First-principles data

When the reaction Mo(CO)6 → Mo(CO)5* + CO at a full inhibitor layer of iodoethane (bound by EtI + H* → C2H5* + HI; 4.5 per nm²), less one molecule per cell, on amorphous Al2O3 surface with an OH density of 7.2 nm⁻² (1.11 nm² surface unit cell) is calculated with r²SCAN+rVV10 (remark: an unconfirmed saddle; one patch of a glass that a learned potential made; the slab has a lower form), the qB(reacting O, TS) from Bader charge analysis is -1.43 e, the qB(reacting Mo, TS) from Bader charge analysis is 1.44 e and the qB(reacting C, TS) from Bader charge analysis is 1.14 e.